First-principles data

crystal, space group, functional, result
Bi2SnO5, "Pnma, orthorhombic", r2SCAN shifted to the HSE06 gap, refractive index n (λ → ∞) 2.27; high-frequency dielectric constant 5.15; refractive index n (λ = 589 nm) 2.37; zero-frequency electronic birefringence Δn(0) 0.159; birefringence (λ = 589 nm) 0.182; Abbe number (ν_d) 17
Mg14ZnFeO16, "Pmmm, orthorhombic", r2SCAN+U, net spin moment 0.00 μB/atom